According to PBEsol+D3(BJ), GaAl3Sr (I-4m2, no. 119) (remark: doubtful: it includes the strain energy of another functional's geometry) has a ΔH_mix relative to SrAl4 (I4/mmm) and SrGa4 (I4/mmm) of 11.73 meV/atom.